DFT results

LaRh2Sb2 in P4/nmm was studied in r2SCAN, where its number of electrons in occupied 5s states per Sb atom equals 1.5, its centroid of the occupied Sb 5s PDOS (EF = 0) equals -10.20 eV, its number of electrons in occupied 5p states per Sb atom equals 3.3 and its centroid of the occupied Sb 5p PDOS (EF = 0) equals -3.83 eV.
Within r2SCAN, YScP2 in R-3m is found to have a number of electrons in occupied 4d states per Y atom of 2.0, a number of electrons in occupied 3d states per Sc atom of 1.7, a number of electrons in occupied 3p states per P atom of 4.0 and a centroid of the occupied P 3p PDOS (EF = 0) of -2.37 eV.
Within r2SCAN, Cs2(PF6)I in R-3m is found to have a number of electrons in occupied 2p states per F atom of 5.6 and a VBM-referenced center of mass of the occupied F 2p partial DOS of -5.56 eV.
Within r2SCAN, Y2ScRh5Si2 in P4/mbm is found to have a number of electrons in occupied 3p states per Si atom of 2.7 and a centroid of the occupied Si 3p PDOS (EF = 0) of -4.52 eV.
CuNpCl6 in C2/m was studied in r2SCAN+U+rVV10, where its number of electrons in occupied 3d states per Cu atom equals 9.4, its VBM-referenced center of mass of the occupied Cu 3d partial DOS equals -3.79 eV, its number of electrons in occupied 6d states per Np atom equals 2.1, its number of electrons in occupied 5f states per Np atom equals 3.9, its VBM-referenced center of mass of the occupied Np 5f partial DOS equals -0.67 eV and its number of electrons in occupied 3p states per Cl atom equals 5.3.
Within r2SCAN, Sr3GaN3 in Pnma is found to have a number of electrons in occupied 4s states per Ga atom of 0.9, a VBM-referenced center of mass of the occupied Ga 4s partial DOS of -6.53 eV, a number of electrons in occupied 4p states per Ga atom of 1.3, a VBM-referenced center of mass of the occupied Ga 4p partial DOS of -3.60 eV, a number of electrons in occupied 2p states per N atom of 4.6 and a VBM-referenced center of mass of the occupied N 2p partial DOS of -1.25 eV.
Within r2SCAN+U, CaMnSbO6 in P-31c is found to have a number of electrons in occupied 2p states per O atom of 5.0 and a centroid of the occupied O 2p PDOS (EF = 0) of -2.21 eV.
Within r2SCAN+U, CsNiO2 in C2/m is found to have a number of electrons in occupied 5p states per Cs atom of 5.9, a VBM-referenced center of mass of the occupied Cs 5p partial DOS of -7.23 eV, a number of electrons in occupied 3d states per Ni atom of 8.1, a VBM-referenced center of mass of the occupied Ni 3d partial DOS of -2.96 eV, a number of electrons in occupied 2p states per O atom of 5.0 and a VBM-referenced center of mass of the occupied O 2p partial DOS of -2.15 eV.
ZnSnP14 in Pnma was studied in r2SCAN, where its number of electrons in occupied 3p states per P atom equals 3.4 and its VBM-referenced center of mass of the occupied P 3p partial DOS equals -3.95 eV.
Within r2SCAN, La8YIn2 in Immm is found to have a number of electrons in occupied 5s states per In atom of 1.2, a centroid of the occupied In 5s PDOS (EF = 0) of -5.41 eV, a number of electrons in occupied 5p states per In atom of 2.1 and a centroid of the occupied In 5p PDOS (EF = 0) of -1.45 eV.
Within r2SCAN, Ti2IrPd in P4/mmm is found to have a number of electrons in occupied 3d states per Ti atom of 2.8, a centroid of the occupied Ti 3d PDOS (EF = 0) of -2.24 eV, a number of electrons in occupied 5d states per Ir atom of 8.0, a centroid of the occupied Ir 5d PDOS (EF = 0) of -3.32 eV, a number of electrons in occupied 4d states per Pd atom of 9.1 and a centroid of the occupied Pd 4d PDOS (EF = 0) of -4.13 eV.
Within r2SCAN+rVV10, C14H14B2N2NiO8S4 in P-1 is found to have a number of electrons in occupied 2p states per B atom of 1.3, a VBM-referenced center of mass of the occupied B 2p partial DOS of -6.31 eV, a number of electrons in occupied 2p states per C atom of 2.4, a VBM-referenced center of mass of the occupied C 2p partial DOS of -6.31 eV, a number of electrons in occupied 2p states per O atom of 4.7 and a VBM-referenced center of mass of the occupied O 2p partial DOS of -5.39 eV.
Ca7Ge2NbN9 in P2_1/m was studied in r2SCAN, where its number of electrons in occupied 4s states per Ge atom equals 1.0, its VBM-referenced center of mass of the occupied Ge 4s partial DOS equals -10.33 eV, its number of electrons in occupied 4p states per Ge atom equals 1.2, its VBM-referenced center of mass of the occupied Ge 4p partial DOS equals -3.60 eV, its number of electrons in occupied 4d states per Nb atom equals 3.1 and its VBM-referenced center of mass of the occupied Nb 4d partial DOS equals -2.57 eV.
Within r2SCAN, NaCuO in I4/mmm is found to have a number of electrons in occupied 3d states per Cu atom of 9.6, a VBM-referenced center of mass of the occupied Cu 3d partial DOS of -1.71 eV, a number of electrons in occupied 2p states per O atom of 5.2 and a VBM-referenced center of mass of the occupied O 2p partial DOS of -3.66 eV.
Na2PbRh2O6 in C2/m was studied in r2SCAN, where its number of electrons in occupied 6s states per Pb atom equals 1.2, its VBM-referenced center of mass of the occupied Pb 6s partial DOS equals -7.00 eV, its number of electrons in occupied 6p states per Pb atom equals 0.9, its VBM-referenced center of mass of the occupied Pb 6p partial DOS equals -4.94 eV, its number of electrons in occupied 4d states per Rh atom equals 7.3 and its VBM-referenced center of mass of the occupied Rh 4d partial DOS equals -2.17 eV.
FrCuNiF6 in Imma was studied in r2SCAN+U, where its number of electrons in occupied 3d states per Cu atom equals 8.7, its centroid of the occupied Cu 3d PDOS (EF = 0) equals -4.10 eV, its number of electrons in occupied 3d states per Ni atom equals 8.1, its centroid of the occupied Ni 3d PDOS (EF = 0) equals -2.02 eV, its number of electrons in occupied 2p states per F atom equals 5.7 and its centroid of the occupied F 2p PDOS (EF = 0) equals -3.33 eV.
Within r2SCAN, Sr3Ga2Ge4 in C2/m is found to have a number of electrons in occupied 4p states per Ge atom of 3.2 and a centroid of the occupied Ge 4p PDOS (EF = 0) of -2.91 eV.
Ho2HgO4 in C2/m was studied in r2SCAN, where its number of electrons in occupied 5d states per Ho atom equals 1.2, its VBM-referenced center of mass of the occupied Ho 5d partial DOS equals -2.36 eV, its number of electrons in occupied 5d states per Hg atom equals 9.6, its VBM-referenced center of mass of the occupied Hg 5d partial DOS equals -6.04 eV, its number of electrons in occupied 2p states per O atom equals 5.0 and its VBM-referenced center of mass of the occupied O 2p partial DOS equals -1.73 eV.
Within r2SCAN+rVV10, C14H10N4O6 in P21/c is found to have a number of electrons in occupied 2p states per N atom of 2.7 and a VBM-referenced center of mass of the occupied N 2p partial DOS of -7.10 eV.
Co4InSn6 in I-42m was studied in r2SCAN, where its number of electrons in occupied 5s states per Sn atom equals 1.5, its centroid of the occupied Sn 5s PDOS (EF = 0) equals -7.73 eV, its number of electrons in occupied 5p states per Sn atom equals 2.6 and its centroid of the occupied Sn 5p PDOS (EF = 0) equals -3.88 eV.
Within r2SCAN, Ge7Si9 in Pm is found to have a number of electrons in occupied 4s states per Ge atom of 1.3, a VBM-referenced center of mass of the occupied Ge 4s partial DOS of -9.36 eV, a number of electrons in occupied 4p states per Ge atom of 2.8, a VBM-referenced center of mass of the occupied Ge 4p partial DOS of -3.69 eV, a number of electrons in occupied 3p states per Si atom of 2.7 and a VBM-referenced center of mass of the occupied Si 3p partial DOS of -3.89 eV.
Within r2SCAN+U+rVV10, CsAgMnCl4 in P2_1/m is found to have a number of electrons in occupied 3p states per Cl atom of 5.7 and a VBM-referenced center of mass of the occupied Cl 3p partial DOS of -2.45 eV.
Hf3NbZn8 in R3m was studied in r2SCAN, where its number of electrons in occupied 5d states per Hf atom equals 3.6, its centroid of the occupied Hf 5d PDOS (EF = 0) equals -1.83 eV, its number of electrons in occupied 4d states per Nb atom equals 4.8, its centroid of the occupied Nb 4d PDOS (EF = 0) equals -1.53 eV, its number of electrons in occupied 3d states per Zn atom equals 9.9 and its centroid of the occupied Zn 3d PDOS (EF = 0) equals -7.47 eV.
Ra6Te5S in C2/m was studied in r2SCAN+rVV10, where its number of electrons in occupied 5s states per Te atom equals 1.9, its VBM-referenced center of mass of the occupied Te 5s partial DOS equals -9.17 eV, its number of electrons in occupied 5p states per Te atom equals 5.4, its VBM-referenced center of mass of the occupied Te 5p partial DOS equals -0.79 eV, its number of electrons in occupied 3p states per S atom equals 5.5 and its VBM-referenced center of mass of the occupied S 3p partial DOS equals -1.15 eV.